Relaxed structures from a DFT study of interstitial O near the interface of orthorhombic Hf0.5Zr0.5O2(100) on amorphous SiO2

They can include metastable forms and reference structures, such as a clean host or a free molecule. Learned potentials proposed many of the starting structures, and made any amorphous part.

A periodic cell (Hf25O175Si37Zr25), relaxed in r2SCAN:
262
Lattice="11.3069 0 0 0.0483 11.343 0 0 0 25.8547" pbc="T T T"
O 9.685 8.008 0.008
O 11.19 10.284 0.042
O 6.735 1.075 0.149
O 2.872 6.015 0.187
O 4.938 7.658 0.225
O 7.26 8.845 0.243
O 9.31 1.884 0.267
O 0.331 6.786 0.333
O 4.889 4.13 0.389
O 2.453 10.93 0.373
Zr 2.429 1.855 0.946
Zr 9.111 4.129 0.935
Hf 1.087 4.974 0.932
Hf 3.559 9.306 1.054
Zr 11.298 8.619 1.195
Hf 5.92 2.789 1.346
Zr 4.652 5.846 1.301
Zr 6.84 10.702 1.263
Hf 10.468 0.626 1.434
Hf 8.235 7.416 1.401
O 8.804 10.75 1.737
O 4.263 1.607 1.767
O 10.915 3.693 1.815
O 6.6 6.22 1.855
O 1.863 8.464 1.887
O 7.694 3.335 2.413
O 2.034 3.436 2.424
O 5.323 10.101 2.393
O 0.945 1.106 2.454
O 8.902 5.626 2.583
O 9.918 7.941 2.566
O 6.499 1.033 2.74
O 3.223 5.612 2.68
O 4.165 7.937 2.656
O 11.04 10.253 2.697
O 0.71 6.136 2.943
O 5.295 4.052 2.989
O 7.492 8.702 2.959
O 3.018 10.745 3.028
O 9.791 1.635 3.106
Zr 4.606 0.529 3.615
Zr 0.27 2.873 3.612
Zr 7.071 5.136 3.647
Zr 2.426 7.351 3.626
Zr 9.28 9.709 3.73
Hf 7.958 1.831 4.016
Hf 3.432 4.105 4.018
Hf 10.317 6.317 4.02
Hf 5.656 8.609 3.952
Hf 1.267 10.903 3.983
O 3.509 2.016 4.446
O 10.333 4.254 4.507
O 5.835 6.554 4.468
O 1.244 8.816 4.505
O 8.116 11.12 4.539
O 0.513 1.304 5.018
O 7.303 3.572 5.038
O 5.08 10.354 5.02
O 2.763 5.843 5.139
O 9.581 8.113 5.07
O 1.682 3.585 5.219
O 8.482 5.849 5.233
O 6.195 1.306 5.328
O 3.95 8.109 5.255
O 10.72 10.407 5.302
O 4.695 4.289 5.704
O 0.192 6.544 5.726
O 6.982 8.826 5.67
O 2.486 11.108 5.71
O 9.179 2.038 5.775
Zr 2.304 1.831 6.283
Zr 9.126 4.108 6.304
Zr 4.594 6.385 6.288
Zr 0.084 8.649 6.294
Zr 6.869 10.89 6.283
Hf 10.373 0.653 6.625
Hf 5.849 2.91 6.624
Hf 8.142 7.447 6.617
Hf 3.658 9.706 6.606
Hf 1.388 5.165 6.666
O 6.451 6.254 7.123
O 1.939 8.584 7.134
O 4.146 1.76 7.165
O 10.967 4.011 7.164
O 8.675 10.906 7.237
O 0.816 1.168 7.578
O 5.407 10.26 7.649
O 7.619 3.449 7.672
O 3.176 5.685 7.71
O 9.911 7.974 7.671
O 2.034 3.424 7.915
O 8.787 5.706 7.883
O 4.297 8.008 7.851
O 11.031 10.251 7.873
O 6.516 1.172 7.953
O 7.541 8.628 8.318
O 5.276 3.963 8.416
O 0.77 6.272 8.362
O 3.067 10.853 8.37
O 9.772 1.827 8.512
Zr 6.949 5.234 8.942
Zr 2.531 7.471 8.902
Zr 9.249 9.772 8.94
Zr 4.717 0.679 8.965
Zr 0.217 2.946 8.963
Hf 7.866 1.929 9.229
Hf 10.235 6.433 9.221
Hf 1.235 10.858 9.187
Hf 5.712 8.746 9.278
Hf 3.448 4.098 9.35
O 5.731 6.659 9.679
O 1.212 8.78 9.657
O 10.293 4.358 9.873
O 3.594 2.04 9.999
O 8.344 0.065 10.069
O 0.736 1.29 10.059
O 2.766 5.877 10.277
O 9.635 8.187 10.258
O 5.183 10.51 10.252
O 7.484 3.648 10.387
O 10.761 10.414 10.449
O 8.407 6.038 10.462
O 3.921 8.272 10.525
O 6.205 1.504 10.598
O 1.659 3.603 10.588
O 7.056 9.006 10.902
O 4.77 4.391 11.009
O 0.042 6.557 11.042
O 2.267 10.863 11.104
Zr 2.214 1.609 11.543
Zr 4.465 6.497 11.463
Zr 0.196 8.665 11.485
Zr 9.05 4.42 11.612
Zr 6.749 10.999 11.673
O 9.143 2.261 11.767
Hf 9.966 0.31 11.858
Hf 1.279 5.258 11.897
Hf 8.244 7.656 11.876
Hf 5.891 3.074 12.097
O 6.399 6.498 12.177
O 1.903 8.284 12.304
Hf 3.372 9.64 12.396
O 0.399 1.382 12.521
O 10.927 4.061 12.459
O 8.444 10.852 12.636
O 3.074 5.807 12.864
O 9.943 8.177 12.917
O 3.496 0.788 12.954
O 6.124 1.288 13.118
O 8.769 5.889 13.087
O 11.023 10.321 13.069
O 5.277 10.374 13.142
O 9.534 2.167 13.207
O 1.811 3.228 13.202
O 7.324 3.963 13.227
O 4.608 7.841 13.192
Si 11.314 2.734 13.333
O 4.411 3.293 13.467
Si 6.098 7.355 13.592
O 7.309 8.373 13.564
Si 4.863 0.498 13.801
O 0.842 5.906 13.787
Si 10.386 9.223 14.097
Si 7.738 5.244 14.201
Si 3.045 3.421 14.319
O 2.728 9.848 14.268
Si 2.325 6.093 14.354
O 6.435 6.142 14.658
O 11.255 2.639 14.914
O 0.358 8.64 14.877
O 2.873 4.796 15.156
O 2.615 7.393 15.249
O 9.253 9.555 15.197
Si 1.924 8.868 15.252
O 4.829 0.693 15.418
O 2.846 2.27 15.447
O 8.603 4.994 15.537
O 0.393 0.22 16.034
Si 11.131 1.718 16.218
Si 4.105 1.835 16.355
O 5.036 3.172 16.532
O 9.549 7.307 16.497
O 9.549 1.567 16.556
Si 9.251 8.896 16.691
Si 9.4 5.721 16.762
O 1.821 9.471 16.771
O 10.777 4.909 17.029
Si 0.59 10.431 17.205
O 7.491 3.029 17.281
O 0.565 2.555 17.392
O 7.82 9.105 17.472
O 10.491 9.623 17.462
Si 6.046 3.562 17.739
Si 8.695 2.115 17.81
O 3.682 1.386 17.862
Si 11.062 3.742 18.138
O 6.127 5.133 18.157
O 8.666 5.541 18.176
O 8.064 0.868 18.614
O 0.917 11.262 18.556
O 9.704 3.026 18.706
Si 7.085 8.884 18.93
O 5.574 2.725 19.04
Si 7.35 5.78 19.044
O 5.465 9.027 19.184
Si 4.259 1.832 19.33
O 7.318 7.352 19.346
O 0.604 4.311 19.36
O 1.222 6.887 19.699
O 7.775 9.944 19.941
Si 8.429 0.055 19.957
Si 0.3 10.928 20.01
O 4.712 0.517 20.13
O 10.054 11.25 20.067
O 0.505 9.351 20.173
O 3.296 2.649 20.368
Si 1.125 5.417 20.378
O 3.063 8.703 20.368
O 7.475 5.027 20.46
Si 1.535 8.21 20.588
Si 4.667 8.765 20.595
O 2.606 5.082 20.899
O 0.951 0.448 21.163
O 7.966 0.927 21.214
O 5.064 4.373 21.181
Si 3.557 3.9 21.403
O 5.163 7.418 21.351
Si 4.675 0.139 21.709
Si 6.557 4.601 21.715
O 0.173 5.498 21.693
O 5.022 9.907 21.693
O 1.137 7.892 22.13
O 7.161 3.238 22.309
O 3.251 0.429 22.355
Si 7.225 1.64 22.425
Si 1.682 0.658 22.568
O 5.751 0.996 22.556
O 6.473 5.755 22.851
Si 0.465 6.595 22.854
Si 5.444 7.009 22.896
O 3.373 3.667 23.005
O 1.387 2.138 23.157
O 4.069 6.672 23.663
O 10.408 6.794 23.69
O 6.159 8.212 23.741
O 1.234 10.921 23.681
O 8.097 1.374 23.772
O 1.603 6.165 23.904
Si 2.512 2.857 24.12
Si 2.815 6.937 24.681
O 3.316 1.743 24.955
O 2.642 8.47 25.167
Si 5.876 8.68 25.244
Si 7.934 1.904 25.266
Si 10.189 6.46 25.275
Si 1.144 11.11 25.266
O 1.877 3.595 25.475
O 10.682 4.807 25.51
O 7.447 3.41 25.619
O 5.205 10.108 25.62
O 0.598 1.238 25.782
O 8.641 5.916 25.818

A periodic cell (Hf25O175Si37Zr25), relaxed in r2SCAN:
262
Lattice="11.3069 0 0 0.0483 11.343 0 0 0 25.8547" pbc="T T T"
O 9.666 7.986 0.001
O 11.185 10.263 0.017
O 6.723 1.059 0.146
O 2.855 6.016 0.155
O 4.92 7.656 0.227
O 9.298 1.877 0.292
O 0.322 6.771 0.313
O 7.243 8.836 0.259
O 4.861 4.11 0.392
O 2.436 10.929 0.394
Zr 9.102 4.111 0.938
Hf 1.077 4.967 0.943
Zr 2.41 1.835 0.956
Hf 3.541 9.312 1.093
Zr 11.286 8.6 1.177
Hf 5.896 2.769 1.346
Zr 4.627 5.838 1.284
Zr 6.825 10.694 1.273
Hf 10.46 0.596 1.428
Hf 8.216 7.389 1.394
O 8.792 10.722 1.728
O 4.244 1.579 1.775
O 10.908 3.675 1.816
O 6.579 6.184 1.846
O 1.846 8.432 1.889
O 7.677 3.306 2.415
O 2.014 3.397 2.439
O 5.319 10.068 2.412
O 0.931 1.072 2.456
O 9.906 7.911 2.55
O 8.881 5.596 2.573
O 6.477 1.009 2.729
O 3.195 5.568 2.655
O 4.148 7.899 2.661
O 11.03 10.22 2.677
O 0.689 6.102 2.928
O 5.276 4.008 2.996
O 7.479 8.649 2.969
O 3.008 10.696 3.019
O 9.778 1.603 3.099
Zr 4.599 0.496 3.622
Zr 0.249 2.837 3.612
Zr 7.046 5.098 3.64
Zr 2.409 7.309 3.619
Zr 9.262 9.677 3.716
Hf 7.941 1.798 4.006
Hf 3.415 4.06 4.011
Hf 10.292 6.283 4.004
Hf 5.642 8.569 3.961
Hf 1.251 10.862 3.975
O 3.477 1.965 4.447
O 10.314 4.221 4.499
O 5.805 6.507 4.461
O 1.233 8.774 4.497
O 8.076 11.081 4.51
O 0.497 1.26 5.025
O 7.28 3.534 5.046
O 5.05 10.315 5.029
O 2.738 5.792 5.122
O 9.557 8.07 5.051
O 1.663 3.536 5.225
O 8.456 5.807 5.214
O 6.155 1.273 5.309
O 3.929 8.06 5.261
O 10.705 10.358 5.26
O 9.156 1.991 5.74
O 4.668 4.229 5.705
O 0.172 6.5 5.707
O 6.947 8.786 5.67
O 2.465 11.058 5.71
Zr 2.291 1.78 6.283
Zr 9.093 4.059 6.29
Zr 4.561 6.322 6.28
Zr 0.06 8.609 6.269
Zr 6.842 10.87 6.28
Hf 10.359 0.607 6.598
Hf 5.843 2.853 6.649
Hf 8.108 7.401 6.588
Hf 3.639 9.655 6.61
Hf 1.344 5.113 6.651
O 10.938 3.948 7.147
O 6.415 6.205 7.101
O 1.914 8.538 7.127
O 4.12 1.711 7.188
O 8.672 10.802 7.156
O 0.82 1.093 7.597
O 9.879 7.925 7.639
O 7.611 3.4 7.696
O 3.129 5.628 7.698
O 5.392 10.207 7.656
O 8.758 5.665 7.848
O 11.024 10.19 7.825
O 6.52 1.123 7.944
O 1.972 3.361 7.932
O 4.266 7.952 7.865
O 0.735 6.249 8.336
O 7.501 8.54 8.317
O 9.763 1.719 8.379
O 5.219 3.932 8.401
O 3.051 10.789 8.381
Zr 6.92 5.186 8.909
Zr 2.487 7.422 8.885
Zr 9.204 9.711 8.885
Zr 4.742 0.607 8.956
Zr 0.155 2.861 8.953
Hf 1.203 10.801 9.147
Hf 10.195 6.402 9.18
Hf 7.944 1.883 9.313
Hf 3.389 4.05 9.326
Hf 5.691 8.681 9.286
O 5.703 6.598 9.694
O 1.183 8.747 9.657
O 10.305 4.349 9.783
O 3.57 1.969 10.042
O 8.264 11.235 9.95
O 0.629 1.192 10.117
O 9.574 8.132 10.246
O 2.697 5.826 10.257
O 5.139 10.427 10.26
O 7.285 3.637 10.359
O 8.391 5.936 10.429
O 10.7 10.365 10.373
O 6.176 1.381 10.567
O 1.594 3.533 10.617
O 3.873 8.191 10.55
O 7.013 8.909 10.937
O 9.241 2.183 11.034
O 4.635 4.335 10.992
O 11.284 6.53 11.023
O 2.246 10.821 11.129
Zr 2.168 1.535 11.523
Zr 9.036 4.245 11.489
Zr 4.453 6.408 11.461
Zr 0.107 8.647 11.462
Hf 10.002 0.406 11.677
Zr 6.731 10.908 11.695
Hf 1.23 5.264 11.846
Hf 5.769 2.928 11.941
Hf 8.216 7.519 11.852
O 6.362 6.371 12.217
O 1.805 8.216 12.302
Hf 3.335 9.496 12.328
O 10.867 3.989 12.489
O 8.454 11.143 12.589
O 0.254 1.475 12.653
O 7.492 3.507 12.84
O 2.996 5.823 12.831
O 9.873 8.125 12.919
O 3.447 0.963 12.989
O 10.936 10.291 12.965
O 6.045 1.226 13.09
O 8.689 5.72 13.075
O 5.145 10.355 13.12
O 4.596 7.761 13.208
O 1.906 3.274 13.255
Si 0.289 2.892 13.412
O 4.534 3.416 13.509
O 7.277 8.345 13.496
Si 6.097 7.288 13.601
Si 4.781 0.482 13.798
O 0.793 5.838 13.781
Si 10.311 9.236 14.048
O 2.671 9.862 14.184
O 7.594 3.689 14.272
Si 2.27 6.13 14.327
Si 3.19 3.521 14.358
Si 7.906 5.334 14.455
O 6.519 6.18 14.742
O 11.084 2.796 14.89
O 0.286 8.701 14.854
O 2.921 4.897 15.156
O 2.515 7.444 15.215
Si 1.854 8.93 15.203
O 9.185 9.546 15.169
O 4.799 0.691 15.42
O 2.927 2.385 15.483
O 8.835 5.402 15.74
O 0.516 0.41 15.962
Si 11.159 1.857 16.2
Si 4.176 1.879 16.374
O 9.615 1.614 16.607
O 5.148 3.19 16.551
Si 9.265 9.099 16.741
O 1.776 9.575 16.711
O 9.757 7.562 16.863
Si 9.603 5.976 17.029
Si 0.627 10.627 17.149
O 10.966 5.134 17.238
O 0.643 2.714 17.314
O 7.604 3.137 17.325
O 10.45 9.991 17.396
O 7.809 9.267 17.486
Si 6.136 3.622 17.765
O 3.744 1.45 17.883
Si 8.788 2.201 17.859
Si 11.191 3.834 18.198
O 6.234 5.195 18.184
O 8.806 5.634 18.374
O 0.913 0.079 18.524
O 8.141 0.966 18.661
O 9.829 3.101 18.727
Si 7.09 8.988 18.944
O 5.642 2.787 19.061
Si 7.412 5.868 19.115
O 5.47 9.102 19.208
O 7.339 7.452 19.329
Si 4.32 1.897 19.351
O 0.778 4.249 19.449
O 1.292 6.88 19.697
Si 8.494 0.118 19.986
O 0.587 9.381 19.983
O 7.788 10.034 19.966
Si 0.364 10.969 19.96
O 4.763 0.576 20.146
O 10.115 11.263 20.094
O 3.347 2.71 20.383
Si 1.211 5.431 20.425
O 3.087 8.719 20.43
O 7.495 5.145 20.546
Si 1.543 8.239 20.552
Si 4.692 8.807 20.625
O 2.682 5.15 20.999
O 1.037 0.409 21.153
O 8.051 0.999 21.242
O 5.121 4.375 21.244
O 5.216 7.457 21.36
Si 3.607 3.928 21.458
Si 4.724 0.189 21.722
O 0.194 5.529 21.683
O 5.055 9.954 21.713
Si 6.599 4.65 21.787
O 1.014 7.98 22.071
O 3.306 0.48 22.38
Si 7.284 1.69 22.446
O 7.242 3.293 22.355
Si 1.727 0.661 22.572
O 5.806 1.053 22.553
Si 0.43 6.656 22.828
O 6.474 5.793 22.928
Si 5.449 7.051 22.916
O 3.403 3.666 23.05
O 1.404 2.14 23.151
O 4.058 6.725 23.652
O 10.373 6.784 23.678
O 1.274 10.92 23.678
O 8.131 1.379 23.794
O 6.15 8.261 23.754
O 1.593 6.26 23.858
Si 2.516 2.851 24.138
Si 2.803 6.977 24.676
O 3.307 1.727 24.971
O 2.628 8.5 25.186
Si 7.928 1.894 25.285
Si 10.172 6.441 25.266
Si 5.857 8.69 25.265
Si 1.144 11.097 25.262
O 1.868 3.586 25.486
O 10.672 4.791 25.51
O 7.429 3.397 25.629
O 5.188 10.115 25.653
O 0.583 1.222 25.778
O 8.626 5.893 25.81

A periodic cell (Hf25O175Si37Zr25, charge +1, net moment 1 μB), relaxed in r2SCAN:
262
Lattice="11.3069 0 0 0.0483 11.343 0 0 0 25.8547" pbc="T T T"
O 11.177 10.257 0.02
O 6.733 1.068 0.147
O 2.818 5.993 0.059
O 4.724 7.76 0.228
O 9.301 1.889 0.298
O 0.327 6.763 0.273
O 7.16 8.817 0.276
O 4.856 4.162 0.401
O 2.437 10.863 0.353
Zr 9.088 4.121 0.944
Zr 2.418 1.84 0.973
Hf 1.046 4.952 0.961
Zr 11.305 8.585 1.172
Hf 5.89 2.801 1.342
Zr 4.605 5.909 1.252
Zr 6.856 10.723 1.282
Hf 10.472 0.6 1.427
Hf 8.211 7.404 1.388
Hf 3.632 9.514 1.353
O 1.935 8.425 1.747
O 8.807 10.72 1.711
O 4.256 1.579 1.791
O 10.898 3.684 1.831
O 6.544 6.229 1.828
O 7.675 3.325 2.415
O 2.007 3.408 2.448
O 0.95 1.071 2.464
O 9.914 7.922 2.541
O 5.364 10.111 2.479
O 3.181 5.587 2.598
O 8.859 5.621 2.571
O 6.5 1.039 2.727
O 4.17 7.935 2.735
O 11.049 10.222 2.669
O 0.685 6.144 2.897
O 5.279 4.01 3.006
O 7.496 8.658 2.981
O 3.035 10.708 3.017
O 9.79 1.603 3.097
Zr 0.251 2.848 3.63
Zr 7.041 5.111 3.645
Zr 2.411 7.311 3.626
Zr 4.67 0.558 3.686
Zr 9.277 9.685 3.72
Hf 7.965 1.819 4.013
Hf 3.421 4.08 3.999
Hf 10.286 6.302 4.005
Hf 5.682 8.576 4.02
Hf 1.244 10.887 3.995
O 3.484 1.989 4.446
O 1.25 8.788 4.449
O 10.323 4.24 4.493
O 5.826 6.52 4.477
O 8.084 11.095 4.506
O 0.5 1.277 5.031
O 7.289 3.554 5.045
O 9.568 8.086 5.049
O 2.753 5.809 5.089
O 5.059 10.337 5.053
O 1.673 3.551 5.224
O 8.471 5.822 5.217
O 6.154 1.294 5.295
O 3.952 8.07 5.296
O 10.734 10.37 5.254
O 9.165 2.004 5.739
O 4.668 4.241 5.7
O 0.197 6.52 5.683
O 6.969 8.807 5.693
O 2.478 11.071 5.7
Zr 2.3 1.798 6.298
Zr 9.098 4.075 6.303
Zr 4.57 6.33 6.303
Zr 0.072 8.617 6.275
Zr 6.857 10.893 6.302
Hf 10.365 0.619 6.613
Hf 8.123 7.408 6.607
Hf 3.65 9.67 6.628
Hf 5.845 2.878 6.66
Hf 1.346 5.125 6.653
O 10.947 3.965 7.143
O 6.426 6.217 7.106
O 1.919 8.553 7.117
O 4.132 1.72 7.185
O 8.687 10.809 7.155
O 0.831 1.102 7.594
O 9.899 7.931 7.635
O 7.618 3.413 7.695
O 3.128 5.641 7.686
O 5.411 10.215 7.668
O 11.032 10.2 7.824
O 6.532 1.136 7.934
O 1.98 3.371 7.93
O 8.766 5.677 7.855
O 4.27 7.965 7.88
O 0.738 6.257 8.328
O 7.516 8.541 8.327
O 9.773 1.732 8.373
O 5.221 3.948 8.394
O 3.062 10.804 8.381
Zr 6.929 5.197 8.926
Zr 2.494 7.43 8.895
Zr 9.216 9.714 8.898
Zr 4.758 0.615 8.967
Zr 0.166 2.871 8.962
Hf 10.207 6.406 9.193
Hf 1.213 10.804 9.153
Hf 7.956 1.89 9.321
Hf 3.394 4.053 9.34
Hf 5.701 8.688 9.301
O 5.711 6.605 9.695
O 1.186 8.749 9.653
O 10.313 4.355 9.787
O 8.279 11.24 9.949
O 0.644 1.2 10.107
O 3.587 1.977 10.051
O 9.584 8.136 10.25
O 2.701 5.831 10.254
O 5.143 10.436 10.269
O 7.293 3.641 10.354
O 8.4 5.94 10.438
O 10.711 10.369 10.375
O 6.19 1.383 10.562
O 1.605 3.536 10.62
O 3.88 8.198 10.551
O 7.023 8.915 10.944
O 9.249 2.185 11.033
O 4.648 4.346 10.987
O 11.294 6.533 11.027
O 2.245 10.82 11.125
Zr 2.175 1.528 11.532
Zr 9.038 4.248 11.5
Zr 4.454 6.418 11.467
Zr 0.118 8.651 11.471
Hf 10.003 0.404 11.68
Zr 6.734 10.909 11.708
Hf 5.764 2.926 11.938
Hf 1.233 5.262 11.857
Hf 8.221 7.522 11.868
O 6.363 6.384 12.215
O 1.818 8.218 12.299
Hf 3.341 9.507 12.348
O 10.87 3.984 12.494
O 0.262 1.469 12.634
O 8.457 11.145 12.594
O 7.485 3.508 12.832
O 3.003 5.815 12.833
O 9.883 8.124 12.924
O 3.445 0.926 12.993
O 10.942 10.29 12.966
O 6.04 1.225 13.085
O 8.683 5.717 13.085
O 5.165 10.347 13.135
O 4.595 7.769 13.206
O 1.901 3.26 13.264
Si 0.284 2.877 13.411
O 4.52 3.397 13.495
O 7.282 8.345 13.508
Si 6.094 7.294 13.606
Si 4.788 0.475 13.809
O 0.801 5.831 13.786
Si 10.324 9.235 14.056
O 2.679 9.854 14.199
O 7.576 3.682 14.264
Si 2.279 6.118 14.333
Si 3.187 3.505 14.364
Si 7.884 5.326 14.458
O 6.498 6.174 14.737
O 11.05 2.737 14.874
O 0.3 8.691 14.852
O 2.927 4.882 15.159
O 2.531 7.43 15.217
Si 1.865 8.913 15.214
O 9.203 9.557 15.175
O 4.811 0.688 15.428
O 2.932 2.368 15.486
O 8.792 5.38 15.756
O 0.509 0.359 15.979
Si 11.139 1.803 16.189
Si 4.184 1.875 16.382
O 5.152 3.189 16.55
O 9.6 1.568 16.612
Si 9.268 9.086 16.741
O 1.788 9.538 16.727
O 9.745 7.543 16.836
Si 9.594 5.96 17.02
O 10.956 5.107 17.188
Si 0.635 10.582 17.172
O 0.639 2.673 17.28
O 7.606 3.129 17.324
O 10.461 9.946 17.425
O 7.814 9.271 17.481
Si 6.143 3.629 17.76
O 3.753 1.457 17.895
Si 8.785 2.187 17.857
Si 11.197 3.811 18.146
O 6.253 5.205 18.161
O 8.831 5.637 18.391
O 0.938 0.002 18.559
O 8.126 0.97 18.675
O 9.842 3.089 18.707
Si 7.093 8.994 18.935
O 5.639 2.821 19.071
Si 7.421 5.873 19.105
O 5.471 9.121 19.193
O 7.336 7.456 19.317
Si 4.328 1.917 19.359
O 0.829 4.238 19.36
O 1.313 6.885 19.677
Si 8.488 0.117 19.993
O 7.787 10.031 19.97
Si 0.357 10.949 19.998
O 0.563 9.364 20.141
O 10.11 11.265 20.093
O 4.779 0.6 20.158
O 3.353 2.721 20.399
Si 1.178 5.418 20.363
O 3.093 8.721 20.439
O 7.48 5.151 20.539
Si 1.565 8.206 20.59
Si 4.7 8.829 20.607
O 2.595 5.124 21.058
O 1.02 0.445 21.163
O 8.044 0.998 21.252
O 5.081 4.449 21.256
O 5.239 7.48 21.339
Si 3.586 3.938 21.475
O 0.05 5.515 21.534
Si 4.725 0.201 21.728
O 5.053 9.965 21.709
Si 6.579 4.67 21.777
O 1.116 7.834 22.123
O 7.196 3.301 22.344
O 3.302 0.482 22.386
Si 7.273 1.7 22.446
Si 1.725 0.667 22.575
O 5.804 1.046 22.582
Si 0.375 6.516 22.76
O 6.487 5.822 22.926
Si 5.441 7.055 22.884
O 3.427 3.646 23.074
O 1.407 2.136 23.183
O 4.011 6.647 23.533
O 1.522 5.887 23.721
O 10.369 6.742 23.662
O 1.275 10.91 23.676
O 8.138 1.412 23.791
O 6.021 8.277 23.792
Si 2.527 2.84 24.158
Si 2.703 6.695 24.465
O 2.287 8.262 24.87
O 3.321 1.721 25
Si 7.934 1.909 25.284
Si 10.163 6.436 25.256
Si 5.753 8.729 25.301
Si 1.133 11.088 25.258
O 1.878 3.569 25.52
O 10.656 4.783 25.523
O 7.421 3.408 25.637
O 5.147 10.176 25.732
O 0.597 1.213 25.79
O 8.617 5.901 25.809
O 9.669 7.991 25.848
